Crystal, Symmetry, Method, Remark, Formation enthalpy [eV/atom]
B3 beryllium telluride, -, r²SCAN, -, -0.47
trigonal Li2PbSe2 (lithium lead selenide), #164, HSE, -, -1.06
MgTi2C, R3m, LDA, -, -0.53
monoclinic Hf5Se (hafnium selenide), #12, LDA, doubtful: it includes the strain energy of another functional's geometry, -0.22
orthorhombic InGa3AlSb5 (indium gallium aluminum antimonide), #44, r²SCAN, -, -0.23
trigonal Al2MoVN4 (aluminum molybdenum vanadium nitride), #156, HSE, -, -0.80
rhombohedral Pb8S3Se4Te, #160, GGA-PBEsol, -, -0.52
orthorhombic TaMo2 intermetallic, #65, AM05, doubtful: it includes the strain energy of another functional's geometry, -0.15